First-principles data

N12 predicts that PdAu4Al in Amm2 (remark: doubtful: it includes the strain energy of another functional's geometry) has a ΔHf of -0.24 eV atom⁻¹.
r2SCAN+SOC gives the (010) surface of VMo3 in Immm (6.5 Å film) a work function φ of 4.76 eV.